formula & space group & theory & result & lab value \\
\hline
CsTaB$_{6}$O$_{12}$ & R-3c, No. 167 & r2SCAN+rVV10 & volume 11.7 Å³/atom & - \\
Cs$_{2}$Pb$_{2}$ClF$_{5}$ & P4mm, No. 99 & r2SCAN & calculated density 5.28 g/cc; crystal binding energy relative to isolated atoms 3.82 eV/atom & - \\
Ba$_{3}$O$_{2}$Te & Immm, No. 71 & PBEsol, harmonic & lowest Γ-point optical phonon frequency (PBEsol, negative if imaginary) 46 cm-1; PBEsol wavenumber of the highest mode at q = 0 with no LO-TO correction 345 cm-1; min ω$_{ph}$(q) over cell-doubling q (PBEsol, < 0 if imaginary) 28 cm-1; PBEsol minimum phonon frequency ω$_{min}$ (negative if imaginary, otherwise set to 0) 0 cm-1; maximum phonon frequency (PBEsol) 394 cm-1; average phonon wavenumber in GGA-PBEsol 141 cm-1 & - \\
Nb2GeB2 & P-6m2 & a learned potential, on a structure that the potential relaxed and DFT didn't & MLIP-relaxed volume (no DFT relaxation) 12.22 Å³/atom; MLFF formation energy E$_{form}$ of the MLFF-optimised structure without DFT re-optimisation -0.685 eV/atom; machine-learned force field energy above the hull of competing phases (MLFF-optimised geometry, not optimised by DFT) 20 meV/atom & - \\
CaBeC & P6$_{3}$/mmc, No. 194 & r2SCAN & calculated density 2.74 g/cc; crystal binding energy relative to isolated atoms 4.50 eV/atom; N(E$_{F}$) 0.099 per eV per atom & - \\
SrGd$_{2}$B$_{2}$N$_{4}$ & Immm, No. 71 & PBEsol & full-QHA α$_{V}$/3 at 300 K (PBEsol) 10.1 10⁻⁶/K; fraction of the positive expansion contribution compensated by NTE modes (mode Grüneisen parameter γ$_{i}$ < 0) at 300 K, calculated with PBEsol 0.0 % & - \\
MgAg$_{2}$Sb & Cmcm, No. 63 & r2SCAN & net spin moment 0.00 μ_B/atom & - \\
Ba3GeSi2O9 & C2/c & HSE06 & calculated electronic band gap 5.91 eV & - \\
ordered Sn$_{0.5}$Ge$_{0.5}$I$_{2}$ & P2/m, No. 10 & r2SCAN & r2SCAN-calculated average conduction-band effective mass parallel to the layers 0.26 m_e & - \\
Cs2Nb3Sn5Br & R-3m & a learned potential, quasi-harmonic to first order, on a structure that the potential relaxed and DFT didn't & orientationally averaged coefficient of linear thermal expansion α at 300 K from a machine-learned interatomic potential 28.5 10⁻⁶/K; thermodynamic Grüneisen parameter at 300 K computed with a machine-learned interatomic potential 1.08; thermal pressure coefficient at 300 K from a machine-learning potential 1.28 MPa/K; linear thermal expansion coefficient along the a axis at 300 K from a machine-learning potential 10.5 10⁻⁶/K; linear thermal expansion coefficient along the b axis at 300 K from a machine-learned potential 10.5 10⁻⁶/K; linear thermal expansion coefficient α$_{c}$ at 300 K calculated with a machine learning interatomic potential 64.4 10⁻⁶/K & - \\
Zr5HgBi3 & P63/mcm & PBEsol, at 300 K with vibrations & atomic volume at 300 K with phonon contributions (PBEsol) 22.49 Å³/atom & - \\
Pd$_{2}$Al & Pnma, No. 62 & rev-vdW-DF2 & net spin moment 0.00 μ_B/atom & - \\
Ge$_{2}$ON$_{2}$ & Cmc2$_{1}$, No. 36 & r2SCAN with independent particles and HSE06's gap, at long wavelengths & static birefringence Δn (IPA) 0.091; long-wavelength refractive index (IPA) 1.89 & Ge2ON2 (phase not stated): refractive index = 1.8 (film, GeO2 layer nitrided by long ammonia anneal) \\
Ba$_{2}$Hg$_{2}$As & R-3m, No. 166 & r2SCAN, for the best-conducting or the mean polarisation & lowest plasmon energy for the electric field along the most conductive direction or averaged over directions 0.70 eV & - \\
BaSnN$_{2}$ & P6$_{3}$/mmc, No. 194 & r2SCAN & minimum vertical gap E$_{g}$,dir of the model's initial r²SCAN bands 1.27 eV & - \\
KSbBr$_{4}$ & Pnna, No. 52 & DD-r2SCANH with spin-orbit coupling & calculated electronic band gap 4.34 eV & - \\